[DFT-PBEsol] CuCrSe4 [P2/m]: longitudinal wave speed c_L in a polycrystal = 3.681 km s⁻¹, transverse acoustic velocity v_T in polycrystalline form = 2.125 km s⁻¹, θ_D from elastic constants = 260.5 K
[DFT-PBEsol] Cu4RhFe [Amm2]: longitudinal wave speed c_L in a polycrystal = 5.225 km s⁻¹, transverse acoustic velocity v_T in polycrystalline form = 2.467 km s⁻¹, θ_D from elastic constants = 362.5 K
[SevenNet-0 (machine-learned potential)] Ni2Ti [Fd-3m]: longitudinal wave speed c_L in a polycrystal = 5.908 km s⁻¹, transverse acoustic velocity v_T in polycrystalline form = 2.922 km s⁻¹, θ_D from elastic constants = 418.7 K
[DFT-r2SCAN] NiTe2 (nickel ditelluride) [Pa-3]: longitudinal wave speed c_L in a polycrystal = 4.057 km s⁻¹, transverse acoustic velocity v_T in polycrystalline form = 2.158 km s⁻¹, θ_D from elastic constants = 256.9 K
[DFT-PBEsol] Mg2Zn2STe2Se [Pm]: longitudinal wave speed c_L in a polycrystal = 4.153 km s⁻¹, transverse acoustic velocity v_T in polycrystalline form = 2.077 km s⁻¹, θ_D from elastic constants = 233.5 K
[PET-OMat-S (machine-learned potential)] NiScAs [F-43m]: longitudinal wave speed c_L in a polycrystal = 5.836 km s⁻¹, transverse acoustic velocity v_T in polycrystalline form = 3.501 km s⁻¹, θ_D from elastic constants = 453.0 K
[PET-OMat-S (machine-learned potential)] BiRuTa [F-43m]: longitudinal wave speed c_L in a polycrystal = 4.167 km s⁻¹, transverse acoustic velocity v_T in polycrystalline form = 1.833 km s⁻¹, θ_D from elastic constants = 223.5 K
[DFT-r2SCAN] HfS2 (hafnium disulfide) [Fd-3m]: longitudinal wave speed c_L in a polycrystal = 4.019 km s⁻¹, transverse acoustic velocity v_T in polycrystalline form = 2.404 km s⁻¹, θ_D from elastic constants = 278.6 K
[DFT-HSE06] NbTiSi4 [P-1]: longitudinal wave speed c_L in a polycrystal = 7.811 km s⁻¹, transverse acoustic velocity v_T in polycrystalline form = 4.642 km s⁻¹, θ_D from elastic constants = 629.1 K
[PET-OMAD-S (machine-learned potential)] GaAlN2 [Cm]: longitudinal wave speed c_L in a polycrystal = 8.356 km s⁻¹, transverse acoustic velocity v_T in polycrystalline form = 4.733 km s⁻¹, θ_D from elastic constants = 706.2 K
[DFT-PBEsol] ZnMg5S2Te4 [Cm]: longitudinal wave speed c_L in a polycrystal = 4.131 km s⁻¹, transverse acoustic velocity v_T in polycrystalline form = 1.999 km s⁻¹, θ_D from elastic constants = 219.1 K
[DFT-r2SCAN] VTiC2 [P4/mmm]: longitudinal wave speed c_L in a polycrystal = 10.33 km s⁻¹, transverse acoustic velocity v_T in polycrystalline form = 6.302 km s⁻¹, θ_D from elastic constants = 978.0 K
[DFT-PBEsol] TaNb2Ru3Ni3Cu3 [P-1]: longitudinal wave speed c_L in a polycrystal = 5.887 km s⁻¹, transverse acoustic velocity v_T in polycrystalline form = 3.117 km s⁻¹, θ_D from elastic constants = 441.0 K
[DFT-PBEsol] Zn5CdSTe3Se2 [Cm]: longitudinal wave speed c_L in a polycrystal = 3.947 km s⁻¹, transverse acoustic velocity v_T in polycrystalline form = 2.057 km s⁻¹, θ_D from elastic constants = 233.3 K
[DFT-PBEsol] TaTi2MoCo2 [Fmm2]: longitudinal wave speed c_L in a polycrystal = 5.496 km s⁻¹, transverse acoustic velocity v_T in polycrystalline form = 2.507 km s⁻¹, θ_D from elastic constants = 347.6 K
[DFT-PBEsol] Mg2La2Ag2Si3Ge [C2]: longitudinal wave speed c_L in a polycrystal = 4.901 km s⁻¹, transverse acoustic velocity v_T in polycrystalline form = 2.711 km s⁻¹, θ_D from elastic constants = 331.0 K
[DFT-r2SCAN] Co2MnGd2 [Immm] (remark: not the ground state): longitudinal wave speed c_L in a polycrystal = 3.358 km s⁻¹, transverse acoustic velocity v_T in polycrystalline form = 1.447 km s⁻¹, θ_D from elastic constants = 182.9 K
[DFT-PBEsol] NiMo2FeTa2 [C2/m]: longitudinal wave speed c_L in a polycrystal = 5.462 km s⁻¹, transverse acoustic velocity v_T in polycrystalline form = 2.741 km s⁻¹, θ_D from elastic constants = 375.5 K
[DFT-PBEsol] Cs2Rb2K3NaS4 [Fmm2]: longitudinal wave speed c_L in a polycrystal = 3.034 km s⁻¹, transverse acoustic velocity v_T in polycrystalline form = 1.617 km s⁻¹, θ_D from elastic constants = 168.3 K
[DFT-PBEsol] Cs2I2S5O [Cm]: longitudinal wave speed c_L in a polycrystal = 2.473 km s⁻¹, transverse acoustic velocity v_T in polycrystalline form = 1.393 km s⁻¹, θ_D from elastic constants = 150.8 K
[DFT-HSE06] TaNb5S6 [P-31m]: longitudinal wave speed c_L in a polycrystal = 6.891 km s⁻¹, transverse acoustic velocity v_T in polycrystalline form = 3.946 km s⁻¹, θ_D from elastic constants = 526.7 K
[DFT-r2SCAN] Ru2AlSc [Fm-3m]: longitudinal wave speed c_L in a polycrystal = 6.067 km s⁻¹, transverse acoustic velocity v_T in polycrystalline form = 3.156 km s⁻¹, θ_D from elastic constants = 428.3 K
[DFT-PBEsol] CdZn2MgTe4 [Pm]: longitudinal wave speed c_L in a polycrystal = 3.542 km s⁻¹, transverse acoustic velocity v_T in polycrystalline form = 1.800 km s⁻¹, θ_D from elastic constants = 191.7 K
[PET-MAD-S 1.6+D3(BJ) (machine-learned potential)] AuRbCsBr [F-43m]: longitudinal wave speed c_L in a polycrystal = 1.551 km s⁻¹, transverse acoustic velocity v_T in polycrystalline form = 0.791 km s⁻¹, θ_D from elastic constants = 79.48 K